First-principles data

compound	symmetry	method	result	experimental value
Sr2CoPdO6	P-1	r2SCAN+U	largest spin moment within a sphere 2.79 μB	-
C14H8Mn2MoN12	P-1	r2SCAN+rVV10	largest spin moment within a sphere 4.08 μB	-
Ba3Gd2MoO9	C2/c	r²SCAN	largest spin moment within a sphere 6.80 μB; mean spin splitting in the top 1 eV of filled states 0.022 eV; mean spin splitting in the bottom 1 eV of empty states 0.003 eV; best other order less best altermagnet 0.0 meV per magnetic atom	-
La3Fe2Si4	C2/m	r²SCAN	largest spin moment within a sphere 2.33 μB	-
TiMnPtGa	F-43m	r²SCAN	largest spin moment within a sphere 3.47 μB	-
KLiPaS3	Cmcm	r²SCAN	largest spin moment within a sphere 0.94 μB; best other order less best altermagnet -1.3 meV per magnetic atom	-
KMgFe(PO4)2	P21/c	r2SCAN+U	largest spin moment within a sphere 3.94 μB; best other order less best altermagnet -3.0 meV per magnetic atom	-
C12H12CoN4O4	C2/c	r2SCAN+rVV10	largest spin moment within a sphere 2.59 μB	-
MnPd2Ag	P4/mmm	r²SCAN	largest spin moment within a sphere 4.10 μB	-
wurtzite CoO	P63mc	r2SCAN+U	largest spin moment within a sphere 2.46 μB; best other order less best altermagnet -34 meV per magnetic atom	CoO (NaCl type, Fm-3m): ordered moment = 3.8 μB (for Co, extrapolated to 0 K)
Y3Cr2N6	C2/m	r²SCAN	largest spin moment within a sphere 1.04 μB	-
MgMnPt2	P4/mmm	r²SCAN	largest spin moment within a sphere 4.06 μB	-